First-principles data

When LiZnTaO4 (Imma) is calculated with r2SCAN, the shear modulus is 57 GPa and the modulus of elasticity is 149 GPa.

When Mg$_{21}$Ti$_6$O$_{26}$ (Fm-3m) is calculated with r2SCAN, the formation energy per atom is -2.8 eV per atom.

When BiTa$_3$O$_9$ (P2$_1$/m) is calculated with r2SCAN, the net magnetic moment μ is 0.0 Bohr magnetons per atom.

We ran RPBE on a (210)-oriented Mg$_3$Co$_2$ surface (P4$_1$32) and found that its energy of hydrogen adsorption with the revised Perdew–Burke–Ernzerhof (RPBE) functional is -0.55 eV.

We ran HSE06 on CsLi3MgTe3 (Cmme) and found that its calculated min. direct gap is 2.96 eV and its calculated SOC-corrected band gap is 2.71 eV.

We ran r2SCAN+U on CrTa$_{16}$Mo$_7$O$_{48}$ (P-1) and found that its formation energy per atom is -2.7 eV per atom.

We ran r2SCANh on Be$_8$Ge$_8$BiP$_{15}$ (P1) and found that its formation energy per atom is -0.3 eV per atom.

We ran r2SCAN on KZr$_2$O$_2$N (P6$_3$/mmc) and found that its formation energy per atom is -2.5 eV per atom.